Computed values

RaSnO3 (Pm-3m, No. 221)
functional: G0W0 with spin-orbit coupling
theoretical band gap: 2.38 eV

Mo7Tc2Sn (P4/nmm)
functional: r²SCAN+rVV10
theoretical band gap: 0.00 eV

Zr5Sn3N (P63/mcm)
functional: r²SCAN
theoretical band gap: 0.00 eV

MoPoO5 (P21/c)
functional: an optimally tuned hybrid with spin-orbit coupling
theoretical band gap: 3.37 eV

K2SrTaO4F (Cmcm, No. 63)
functional: r²SCAN
theoretical band gap: 4.53 eV

CeTh7O16 (Fmmm, No. 69)
functional: HSE06
theoretical band gap: 3.61 eV

Ag7CmTiV7O8F32 (P1, No. 1)
functional: HSE06
theoretical band gap: 1.96 eV

Ba2Sr6AlV3O16 (P-1)
functional: r²SCAN+U
theoretical band gap: 0.69 eV

AgAl3V2O10 (R-3m)
functional: HSE06
theoretical band gap: 4.35 eV

RhTaO4 (Cmm2)
functional: DD-r²SCANH with spin-orbit coupling
theoretical band gap: 1.72 eV

Cu7Ga8Se16 (P-4, No. 81)
functional: r²SCAN+rVV10
theoretical band gap: 0.00 eV

NiTi11O24 (Pmmm, No. 47)
functional: r²SCAN
theoretical band gap: 0.66 eV

CsCuTeS3 (P213)
functional: r²SCAN+rVV10
theoretical band gap: 1.91 eV
experiment: CsCuTeS3 (cubic): band gap 2.15 eV

FePtP6 (C2/m)
functional: HSE06
theoretical band gap: 0.06 eV

Hg3ZnS4 (Cmcm, No. 63)
functional: HSE06
theoretical band gap: 1.12 eV

CuAu-ordered InGaSb2 (P-4m2, No. 115)
functional: HSE06
theoretical band gap: 0.39 eV
experiment: Ga0.5In0.5Sb (alloy, F-43m): band gap 0.43 eV

Cd2PI (I-42d)
functional: r²SCAN
theoretical band gap: 1.58 eV

Li4CuGaSe4 (P21/m, No. 11)
functional: DD-RSH-CAM with spin-orbit coupling
theoretical band gap: 3.16 eV

Sr4Ti3GeO12 (P4/mmm)
functional: G0W0 with spin-orbit coupling
theoretical band gap: 3.76 eV

CuGaSi2O6 (C2/c, No. 15)
functional: HSE06
theoretical band gap: 3.92 eV

PbThI6 (P-31c)
functional: r²SCAN+rVV10
theoretical band gap: 3.26 eV

Zn8Ta7O24(NSO3) (Pm, No. 6)
functional: r²SCANh
theoretical band gap: 4.51 eV

Sr3IrO6 (Fddd, No. 70)
functional: HSE06
theoretical band gap: 1.93 eV

Li2BeGeS4 (Pmn21, No. 31)
functional: HSEsol
theoretical band gap: 3.04 eV